DFT results

Calculations on PH3 adsorbed on Cu(111) with rev-vdW-DF2 yield a nearest surface Cu distance from adsorbate P of 2.25 Å and a d_P–H of the adsorbed species of 1.42 Å.